Q: What does PBEsol give for CsNa$_{2}$P (space group R3m, rhombohedral)?
A: The volume is 33.9 Å³/atom.

Task: estimate the vdW-DF3-opt1 result for InSeBr (space group P21/m).
Answer: volume 27.7 Å³/atom

Task: estimate the PET-MAD-S 1.6 (machine-learned potential) result for BaCu$_{2}$InSe$_{3}$S (space group Cm, monoclinic) (uniaxial strain ε = -3% along [010]).
Answer: volume 24.6 Å³/atom

Task: estimate the PBEsol result for NpCuSbO (space group P4/nmm, tetragonal).
Answer: volume 17.1 Å³/atom